Calculated properties

- α-cristobalite SiO2(101) with 4.9 single silanols per nm², gain peak (mostly the bend of OH bonded to Si) in the infrared difference spectrum (after less before, reacting groups only, field normal to the surface, 20 cm-1 line width) of the step Ge-O-H* + Hf(NMe2)4 → Ge-O-Hf(NMe2)3* + HNMe2 (earlier: GeCl4 binds at O-H and loses Cl as HCl, then H2O replaces the grafted group's Cl with OH, releasing HCl (three times)), 1.6 nm² cell: r²SCAN+rVV10 (remark: such values missed their lab check in r2SCAN+rVV10; the product may have lower forms) harmonic wavenumber 1119 cm-1
- β-Si3N4(0001) with 6.0 NH2/nm² and 6.0 NH/nm², band of the free N-H stretch of hydrogen-bonded NH2 bonded to Hf and Si (one mode per cell) at the reacting site after the step N-H* + HfBr4 → N-HfBr3* + HBr, cell covering 1.5 square nanometres: r²SCAN+rVV10 (remark: such values missed their lab check in r2SCAN+rVV10; the product may have lower forms) harmonic wavenumber 3434 cm-1, harmonic wavenumber with D in place of H 2513 cm-1
- (001) facet of monoclinic HfO2 hydroxylated to 7.6 bridging OH sites per nm², loss peak (mostly the bend of OH bonded to two Hf) in the infrared difference spectrum (after less before, reacting groups only, field normal to the surface, 20 cm-1 line width) of the step O-H* + MoO2Cl2 → O-MoO2Cl* + HCl, cell covering 1.1 square nanometres: r²SCAN+rVV10 (remark: such values missed their lab check in r2SCAN+rVV10; the product may have lower forms) harmonic wavenumber 1104 cm-1
- OH-terminated 4H-SiC(0001) (one OH per surface Si atom), band of the O-H stretch of hydrogen-bonded OH bonded to Si (7 modes per cell) at the reacting site before the step O-H* + Hf(NMe2)4 → O-Hf(NMe2)3* + HNMe2, cell covering 1.0 square nanometres: rev-vdW-DF2 (remark: an idealized termination) harmonic wavenumber (intensity-weighted mean) 3494 cm-1
- zinc-blende GeSi (#216), pair made of an O interstitial and a P dopant on a Ge site (O_i–P_Ge), an ordered alloy, charge +1, Cs symmetry, local vibrational mode: the 6th highest of 7, in a phonon gap: DFT (r2SCAN) (remark: its lab check passed, but had no case like this) harmonic wavenumber 266 cm-1
- CuAu-I ordered As2GaIn, pair made of a H interstitial and a Si dopant on an In site (H_i–Si_In), In and Ga in alternate (001) planes (the real alloy is mostly random), charge 0, Cs symmetry, local vibrational mode: the 2nd highest of 5, a bend or wag of H across its bond to Si: PBEsol at r²SCAN's lattice harmonic wavenumber (64-site cell, one k-point) 830 cm-1
- beta-Ga2O3 (#12), pair made of a Si dopant on a Ga site and a Li dopant on a Ga site (Si_Ga–Li_Ga), charge -1, at a 4-fold site of Ga and a 6-fold site of Ga, C1 symmetry, local vibrational mode: the highest of 4, mainly a stretch of O-Si: HSE06 at r²SCAN's lattice (remark: its lab check passed, but had no case like this) harmonic wavenumber 986 cm-1
- Mo(110) (clean), band of the C-H stretch of CH3 bonded to C (the lower in wavenumber of 2 such; 2 modes per cell) at the reacting site after the step SiH3(NiPr2) → SiH3* + NiPr2*, cell covering 1.1 square nanometres: rev-vdW-DF2 (remark: such values missed their lab check in r2SCAN+rVV10; the product may have lower forms) harmonic wavenumber (intensity-weighted mean) 2840 cm-1